Simulation summary

Within r2SCAN meta-GGA, the (10-10) surface of Nd3FeGaSe7 (P63) (ending in half a plane of Fe over Se, Se, Se, Nd, Nd, Se, GaSe, Nd, Se, Se, Se, Se, Nd, GaSe, Se, Nd, Nd, Se, Se, Se, 2 Fe and Se, from the bulk band edges) (remark: 4f levels left out) is found to have an ionization energy of 5.1 eV. Within r2SCAN meta-GGA, the intermetallic Ba2Sn (1 0 1) surface (Pnma, No. 62) (top layer BaSn, then Ba, from the bulk band edges) is found to have an ionization energy of 2.6 eV. the Cu2Se3Si (0 1 0) surface (Cc, No. 9) (top layer CuSiSe2, then CuSe, from the bulk band edges) was studied in r2SCAN meta-GGA, where its ionization energy equals 5.0 eV. Within r2SCAN+rVV10, the (4-3-11) surface of Sc7CBr12 (R3) (ending in Br (out of ScBr) over Br, ScBr (out of Sc2Br), Br (out of ScBr), Sc (out of Sc2Br), Br, Br, ScBr, C, Br, Sc (out of ScBr) and Br, from the bulk band edges) is found to have an ionization energy of 4.4 eV. Within r2SCAN meta-GGA, the (01-11) surface of Ba3ZrSn2O9 (P-3m1) (ending in Ba3O3 over ZrSn2O6, from the bulk band edges) is found to have an ionization energy of 4.0 eV. Within r2SCAN+rVV10, the (100) surface of Au3TaTe4 (P-43m) (ending in half a plane of Au over 2 Te, from the bulk band edges) is found to have an ionization energy of 4.5 eV. Within HSE06 hybrid DFT, the cadmium germanium nitride (1 0 1) surface (I-42d, No. 122) (top layer a half layer of N, then Cd, from the bulk band edges) is found to have an ionization energy of 5.6 eV. The (100) surface of Bi2TiO5 (Cmc21) (ending in O over Bi, O and TiO, from the bulk band edges) was studied in HSE06 hybrid DFT, where its ionization energy equals 8.0 eV.